DFT results

Within HSE06 with r2SCAN's spin-orbit shift, WSTe/PdSe2 bilayer is found to have a calculated E_g(PdSe2) of 2.252 eV and a calculated E_g(WSTe) of 1.649 eV.
a TaNi2 contact to Si (100) was studied in r2SCAN with HSE06 band edges (remark: this method failed its lab check), where its Φ_Bn equals 0.43 eV and its Φ_Bp equals 0.69 eV.
Within HSE06 + SOC, GaAs1−xPx (x = 0.5625)/In0.5625Ga0.4375As0.1875P0.8125 (substrate: GaAs(001)) is found to have a band offset CBM(In0.5625Ga0.4375As0.1875P0.8125) − CBM(GaAs0.4375P0.5625) of -0.251 eV, a band offset VBM(GaAs0.4375P0.5625) − VBM(In0.5625Ga0.4375As0.1875P0.8125) of 0.129 eV, a calculated E_g(GaAs0.4375P0.5625) of 1.711 eV and a calculated E_g(In0.5625Ga0.4375As0.1875P0.8125) of 1.588 eV.
Zn0.1875Mg0.8125S0.875Se0.125/ZnS1−xTex (x = 0.375) (substrate: GaAs(001)) was studied in HSE06 + SOC, where its band offset CBM(ZnS0.625Te0.375) − CBM(Zn0.1875Mg0.8125S0.875Se0.125) equals -0.228 eV, its band offset VBM(Zn0.1875Mg0.8125S0.875Se0.125) − VBM(ZnS0.625Te0.375) equals -1.700 eV, its calculated E_g(Zn0.1875Mg0.8125S0.875Se0.125) equals 3.958 eV and its calculated E_g(ZnS0.625Te0.375) equals 2.030 eV.
the interface between crystalline Hf3NbN4 and a-ZrO2, with 2 O/nm² at the interface was studied in r²SCAN (remark: a learned potential made the glass), where its workfunction of the detached gate metal equals 4.807 eV and its ideal work of separation with unrelaxed surfaces equals 4.541 J m-2.
Fm-3m Au (100) grown on I41/a BaWO4 (001) was studied in r2SCAN+rVV10, where its shortest distance across the interface equals 2.58 Å and its interfacial dipole shift equals 0.85 eV.
a NbSi2 contact to Ge (110) was studied in r²SCAN, where its specific interface energy γ_i equals 1.28 J m-2.
Pca21 PtGeSe(010) on F-43m SiC(100) was studied in r2SCAN+rVV10 with HSE06 band edges, where its band offset VBM(PtGeSe) − VBM(SiC) equals 1.44 eV and its band offset CBM(PtGeSe) − CBM(SiC) equals 0.12 eV.
Within r²SCAN, carbon replacing silicon at the interface between TiN(001) and Si(001) (areal density 1.35 × 10¹⁴ cm⁻²) (remark: an idealized interface; this method failed its lab check) is found to have a segregation energy from bulk Si of -0.90 eV and an n-type SBH modulation by the interfacial dopant, relative to the undoped contact of -0.16 eV.
Within r2SCAN+rVV10 with HSE06 band edges, Co (0001)/monoclinic tungsten trioxide-type WO3 (−101) is found to have a Φ_Bn of 0.02 eV.
Pnma YScO3 (001) grown on Fm-3m Ag (110) was studied in r2SCAN+rVV10 (remark: an idealized interface; this method failed its lab check), where its static (relaxed-ion) inverse interfacial capacitance equals -0.4 m²/F and its relaxed-ion EOT penalty equals -0.1 Å.
F-43m AlP (110) with an I4/mcm Hf2Si (001) overlayer was studied in r2SCAN+rVV10 with HSE06 band edges (remark: this method failed a lab check: a barrier's change between two metals on one substrate), where its Φ_Bn equals 0.87 eV and its Φ_Bp equals 1.40 eV.
GaAs/In0.375Al0.625As0.5P0.5 (substrate: GaAs(110)) was studied in HSE06 + SOC, where its band offset CBM(In0.375Al0.625As0.5P0.5) − CBM(GaAs) equals 0.113 eV, its band offset VBM(GaAs) − VBM(In0.375Al0.625As0.5P0.5) equals 0.484 eV, its calculated E_g(GaAs) equals 1.304 eV and its calculated E_g(In0.375Al0.625As0.5P0.5) equals 1.901 eV.
Within HSE06 + SOC, In0.8125Ga0.1875P/In0.3125Ga0.6875As on InP(001) is found to have a band offset CBM(In0.3125Ga0.6875As) − CBM(In0.8125Ga0.1875P) of -0.337 eV, a band offset VBM(In0.8125Ga0.1875P) − VBM(In0.3125Ga0.6875As) of -0.442 eV, a calculated E_g(In0.8125Ga0.1875P) of 1.368 eV and a calculated E_g(In0.3125Ga0.6875As) of 0.589 eV.
Within r2SCAN+rVV10, P4/mmm FePt(100) on Fd-3m La2Zr2O7(110) is found to have a shortest distance across the interface of 1.95 Å and an interfacial dipole shift of 1.58 eV.
La3Cd on amorphous ZrO2 was studied in r2SCAN with HSE06 band edges (remark: a learned potential made the glass; doubtful), where its Φ_Bp equals 4.32 eV.
C2/m Ga2O3(100) on Pbam PbZrO3(001) was studied in r2SCAN+rVV10 with HSE06 band edges, where its band offset VBM(Ga2O3) − VBM(PbZrO3) equals -1.22 eV and its band offset CBM(Ga2O3) − CBM(PbZrO3) equals -0.59 eV.
a LaZn contact to ZnO (0001) was studied in r2SCAN with HSE06 band edges (remark: this method failed its lab check), where its Φ_Bn equals -0.79 eV and its Φ_Bp equals 3.29 eV.
a Ti3Au contact to β-Ga2O3 (001) was studied in r2SCAN with HSE06 band edges (remark: this method failed its lab check), where its Φ_Bn equals -0.20 eV and its Φ_Bp equals 4.39 eV.
a-Ti0.6Mg0.4O1.6 in contact with 4H-SiC was studied in r2SCAN with hybrid band edges (remark: a learned potential made the glass), where its hole injection barrier equals 2.125 eV.
Within HSE, O substituting for C at the Mo(110)/4H-SiC(0001) interface (areal density 1.22 × 10¹⁴ cm⁻²) (remark: the cell has a built-in field; an idealized interface; the same calculation in r2SCAN failed its lab check on Si and Ge) is found to have an n-type Schottky barrier height of 1.79 eV and a valence-band Schottky barrier of 1.35 eV.
a Cr3Si contact to Si (110), with Ga segregated at the interface was studied in r²SCAN, where its specific interface energy γ_i equals 1.63 J m-2.
Within r2SCAN+rVV10, Fm-3m TaN(100) on Pmc21 AlGaN2(010) [wurtzite (10-10)] is found to have a shortest distance across the interface of 1.93 Å and an interfacial dipole shift of -1.13 eV.
substitutional Ti on the Ni site at the NiSi2(111)/Si(111) interface, type B orientation (areal density 1.95 × 10¹⁴ cm⁻²) was studied in HSE (remark: another sort of site lies lower; an idealized interface; the same calculation in r2SCAN failed its lab check), where its n-type Schottky barrier height equals 0.22 eV and its valence-band Schottky barrier equals 0.93 eV.